Simulation summary

HSE06 ΔSCF on r2SCAN+rVV10 geometries predicts that a C atom (in C4H8O; bonded to 2 H and 2 C; one of 2 alike) of reacted butanal (turned into C5H11O (with CH3 from the slab, on Si)) on α-cristobalite SiO2(101) slab terminated by 2.4 Me3SiO and 2.4 OH groups per nm² of surface (coverage 0.61 per nm²) (remark: not checked against measurements; one of several forms of this termination; other products may be lower) has a core-level C 1s binding-energy shift (relative to C bonded to 2 H and 2 C in gaseous butanal, 1.52 and 1.52 Å from its heavy neighbours) of -1.21 eV.